Calculated properties

According to r2SCAN+rVV10, AlMe2Cl adsorbed on bare NiAl(110) (coverage 1.08 per nm², intact) has a shortest Al-Ni bond length between adsorbate and surface of 2.49 Å, a shortest Cl-Al bond length between adsorbate and surface of 2.34 Å, a maximum change in Al–Cl bond length upon adsorption of 0.251 Å and a maximum change in Al–C bond length upon adsorption of 0.043 Å.